Computed values

Cu$_2$Ag$_5$ (I4/mmm, #139) by DFT (r2SCAN) -> average imaginary part of the interband relative permittivity (800–2500 nm) 4.2
Rb2CrI2Cl2 (Cmce) by r2SCAN+U+rVV10 -> energy above the ground-state hull 0.0 meV per atom, crystal density 3.89 g/cm3, DFT+SOC formation energy -1.592 eV per atom
KCu$_4$F$_8$ (C2/m, #12) by DFT (r2SCAN) -> minimum copper–fluorine bond distance d$_{min}$ 1.95 Å, minimum potassium–fluorine bond distance d$_{min}$ 2.72 Å
La$_6$RhIrIn$_2$ (R$\bar{3}$, #148) by DFT (r2SCAN) -> bare intraband plasma frequency ħω_p 2.66 eV, lowest plasmon energy ħω_pl 10.99 eV, plasmonic quality factor −ε$_1$/ε$_2$ at 633 nm 0.14, solar absorptivity of the opaque material 44 %, visible transmittance T$_{vis}$ at a film thickness of 10 nm 26 %, hyperbolic bandwidth 0.00 eV